With PBE0-D3(BJ)/SMD//B3LYP-D4, we obtain for the aqueous cleavage of the B-O bond of [B(OH)F2-OSiH3]⁻ (a cluster model of borosilicate glass) by H3PO4 (dissociative reaction path, 1 M etchant, 3 added explicit waters) (remark: this method missed its lab check) a free energy of the pre-reaction complex with respect to the isolated reactants at 25 °C of 1.2 kJ mol⁻¹, a Gibbs energy of the first transition state relative to the separated reactants (B-O breaks and H transfer, 25 °C) of 53.4 kJ/mol, a ΔG(separated reactants → intermediate) for bond cleavage without replacement at 25 °C of 47.8 kJ mol⁻¹ and a ΔG of the product complex vs. separated reactants (25 °C) of 0.4 kJ mol⁻¹.
Calculations on the aqueous cleavage of the Si-N bond of Si(OH)2-NH in the ring Si(OH)2NH(SiH2NH) (a cluster model of silicon nitride) by water (associative pathway in pure water, 3 extra explicit H2O) with ωB97M-V/SMD//B3LYP-D4 (remark: this method missed its lab check) yield a free energy of the pre-reaction complex with respect to the isolated reactants at 25 °C of 15.0 kJ mol⁻¹, a G$_{rel}$ of the 1st TS (forming Si–O bond, 25 °C, zero at separated reactants) of 42.9 kJ mol⁻¹, a Gibbs free energy change for forming the intermediate adduct from the separated reactants at 25 °C of 33.6 kJ mol⁻¹ and a ΔG of the product complex vs. separated reactants (25 °C) of -93.8 kJ mol⁻¹.
With PBE0-D3(BJ)/SMD//B3LYP-D4, we obtain for Ga-N bond breaking by HCl(aq) in GaN modeled as a GaCl$_{2}$(H$_{2}$O)-NH$_{2}$ cluster (3 extra explicit H2O, [preassociated etchant] = 1 M, via initial coordination of the entering group to the metal) (remark: this method missed its lab check; includes the metal's uptake of water; the metal may hold too few waters) a free energy of the pre-reaction complex with respect to the isolated reactants at 25 °C of -10.8 kJ mol⁻¹, a G$_{rel}$ of the 1st TS (forming Ga–Cl bond, 25 °C, zero at separated reactants) of 17.5 kJ mol⁻¹, an intermediate free energy referenced to the free reactants (bond not yet broken, entering group other than water bonded to the metal, 25 °C) of -14.0 kJ mol⁻¹, a ΔG$_{TS2}$ (Ga-N breaking + H transfer, T = 25 °C, relative to the free reactants) of 36.9 kJ mol⁻¹ and a ΔG of the product complex vs. separated reactants (25 °C) of -29.5 kJ mol⁻¹.
With LC-ωPBE-D3(BJ)/SMD//B3LYP-D4, we obtain for the aqueous cleavage of the Si-N bond of Si(OPO(OH)2)(OH)2-NHSiH3 (a cluster model of nitride in phosphoric acid) by OH⁻ (associative pathway, 3 additional explicit waters, etchant concentration 1 mol/L) (remark: this method missed its lab check) a free energy of the pre-reaction complex with respect to the isolated reactants at 25 °C of -86.8 kJ mol⁻¹, an activation free energy ΔG‡ from the isolated reactants to TS1 at 25 °C (H transfer with formation of the Si-O bond) of -32.7 kJ mol⁻¹, a Gibbs free energy change for forming the intermediate adduct from the separated reactants at 25 °C of -89.3 kJ mol⁻¹, a ΔG of TS2 vs. separated reactants (Si–N cleavage, 25 °C) of -68.2 kJ mol⁻¹ and a ΔG of the product complex vs. separated reactants (25 °C) of -111.3 kJ mol⁻¹.
With r2SCAN-D4/SMD//B3LYP-D4, we obtain for the aqueous cleavage of the Si-N bond of Si(NH2)2(OH)-NH2 (a cluster model of silicon nitride) by F⁻ (3 further explicit waters, etchant at 1 mol/L, associative path) (remark: this method missed its lab check) a free energy of the pre-reaction complex with respect to the isolated reactants at 25 °C of 8.9 kJ mol⁻¹, a G$_{rel}$ of the 1st TS (forming Si–F bond, 25 °C, zero at separated reactants) of 53.8 kJ mol⁻¹, a G(first intermediate, adduct) − G(separated reactants) at 25 °C of 34.4 kJ mol⁻¹, a Gibbs energy ΔG of transition state 2 (transfer of hydrogen) relative to the infinitely separated reactants at 25 °C of 33.8 kJ mol⁻¹, a ΔG of the second intermediate vs. separated reactants (adduct, 25 °C) of 22.5 kJ mol⁻¹ and a G$_{rel}$ of the 3rd TS (Si–N bond scission with H transfer, T = 25 °C, zero at isolated reactants) of 27.0 kJ mol⁻¹.
Calculations on hydrolysis of the Nb–O bond in the Nb2O5 cluster model NbO(OH)2-ONbO(OH)2 by H2O in aqueous solution (3 further explicit waters, in pure water, hydrolysis) with PBE0-D3(BJ)/SMD//B3LYP-D4 (remark: this method missed its lab check; includes the metal's uptake of water; the metal may hold too few waters; forms with a further bridge, which can be much lower, were left out) yield a free energy of the pre-reaction complex with respect to the isolated reactants at 25 °C of -8.4 kJ mol⁻¹, a G(TS) − ΣG(isolated reactants) for Nb–O bond cleavage at 25 °C of 32.7 kJ mol⁻¹ and a ΔG of the product complex vs. separated reactants (25 °C) of 16.5 kJ mol⁻¹.
With LC-ωPBE-D3(BJ)/SMD//B3LYP-D4, we obtain for the aqueous cleavage of the Si-C bond of Si(OH)3-C2H5 (a cluster model of a low-k film, as made or after a plasma) by water (3 further explicit waters, in pure water, dissociative path) (remark: this method missed its lab check) a free energy of the pre-reaction complex with respect to the isolated reactants at 25 °C of 17.5 kJ mol⁻¹, a Gibbs energy of the first transition state relative to the separated reactants (Si-C breaks and 3 H transfers, 25 °C) of 205.3 kJ/mol, a ΔG(separated reactants → intermediate) for bond cleavage without replacement at 25 °C of 126.4 kJ mol⁻¹ and a ΔG of the product complex vs. separated reactants (25 °C) of -71.9 kJ mol⁻¹.
Calculations on HF$_{2}$⁻-induced Si–Si cleavage of SiH(OH)$_{2}$-SiH$_{3}$ in water (cluster model for Si) (associative pathway, 3 additional explicit waters, etchant concentration 1 mol/L) with r2SCAN-D4/SMD//B3LYP-D4 (remark: this method missed its lab check) yield a free energy of the pre-reaction complex with respect to the isolated reactants at 25 °C of 1.4 kJ mol⁻¹, a G$_{rel}$ of the 1st TS (forming Si–F bond, 25 °C, zero at separated reactants) of 42.5 kJ mol⁻¹, a G(first intermediate, adduct) − G(separated reactants) at 25 °C of 26.3 kJ mol⁻¹, a Gibbs free energy ΔG at 25 °C of the second transition state, in which the Si–Si bond breaks, referenced to infinitely separated reactants of 49.0 kJ mol⁻¹, a ΔG(IM2) relative to isolated reactants (bond cleaved, new group on central atom, T = 25 °C) of 21.1 kJ mol⁻¹ and a free energy of the third activated complex (H transfer) relative to the sum of the individual reactant free energies at 25 °C of 19.1 kJ mol⁻¹.